* GaCl3 in P-1, triclinic, P = 2 GPa: rev-vdW-DF2 a 6.162 Å, length of lattice vector b 6.178 Å, unit cell dimension c 6.672 Å, density ρ 3.110 g/cm³, mean NN distance 2.161 Å; vs lab value: GaCl3 (phase not stated) at ambient pressure: density = 2.47 g/cm³ (solid)
* Rb2NaP in P6_3/mmc, hexagonal: LDA conduction-band effective mass 0.13 mₑ
* Sr3Zn2Sn2 in Immm, orthorhombic: PET-MAD-S 1.6 (machine-learned potential) ΔH_f -0.6 eV per atom
* SnGeS2Se2 in Cm, monoclinic: PET-MAD-S 1.6+D3(BJ) (machine-learned potential) (remark: without LO-TO splitting) highest-frequency Γ mode without LO–TO splitting 343 cm-1
* Ba2CdBi2 in Cmc21: HSE06 ΔH_f -0.9 eV per atom
* Cd2InVAs4 in I-4, +1.5% biaxial strain in the (001) plane: HSE03 (remark: doubtful: the k-points may have missed a band edge, or a crossing of bands) calculated bandgap energy 0.4 eV
* AuRhGeS4 in Imma, orthorhombic, under biaxial strain of -0.75% in the (100) plane: PET-OMat-S (machine-learned potential) V/N 19 Å³ per atom
* NbSnPtTe6 in R3, rhombohedral, under biaxial strain of -1% in the (0001) plane: r2SCAN+rVV10 density of states N(E) averaged over approximately E_F ± 0.2 eV 0.480 states/eV per atom, elastic strain energy 1.606 meV/atom, average in-plane stress (σ_xx + σ_yy)/2 (tensile > 0) -0.780 GPa